First-principles data

We ran HISS on BaPd3Au2 in No. 191 and found that its calculated band gap is 0.00 eV.
We ran DFT-r2SCAN on AlGaN2 in No. 160 ((0001) in-plane biaxial strain of -1.6%) (remark: without LO-TO splitting) and found that its top optical phonon is 817 cm⁻¹.
We ran DFT-r2SCAN on NbCo4Al in No. 216 and found that its volume is 11.9 Å³ per atom.
We ran DFT-HSE06 on SrNi2Si2 in I4/mmm (-3.6% biaxial strain in the (001) plane) and found that its density of states within about 0.2 eV of the Fermi level is 0.438 states/eV per atom, its energy relative to the unstrained cell is 21.66 meV/atom and its mean in-plane stress, positive in tension is -4.589 GPa.
When BaGa in No. 166 (+1.5% axial strain in the [11-20] direction) is calculated with DFT-HSE06, the calculated band gap is 0.00 eV.
We ran WC on V5Al in No. 65 (lattice fixed to that of Nb5Al) and found that its density of states within about 0.2 eV of the Fermi level is 1.470 states/eV per atom.
We ran PET-OMat-S (machine-learned potential) on Sn5S2Se2Te in No. 160 (+2.4% biaxial strain parallel to (10-10), zero out-of-plane strain) and found that its energy relative to the unstrained cell is 7.021 meV/atom and its mean in-plane stress, positive in tension is 1.521 GPa.
We ran PBEsol+U+SOC on NaFeO6Cl in No. 149 and found that its net moment is 0.22 μB per atom.